Computed values

Task: estimate the DFT (r2SCAN) result for ZnGeN2 (No. 14) (remark: doubtful: it includes the strain energy of another functional's geometry).
Answer: structural energy difference relative to the Pna21 form 80.65 meV/atom